Compound	Symmetry	Functional	Shear elastic modulus [GPa]	Elastic modulus (E) [GPa]
Al₅As₄LiS₂	Pmc2₁, No. 26	r2SCAN+rVV10	34	86
Al₃HgLiO₁₂Si₃	P1̄, No. 2	r²SCAN	37	93
N₆ScZr₅	C2/m, No. 12	r²SCAN	163	404
CaLu₄NaO₈Rb	P2/c, No. 13	r²SCAN	31	81
Lu2Ni2O7	Imma	r2SCAN+U	123	310
FeN₂Ti	R3̄m, No. 166	r²SCAN	145	366
Mg₄N₂S	Pnma, No. 62	r2SCAN+rVV10	75	184
TiCoGa4Al	P4/mmm	r²SCAN	67	170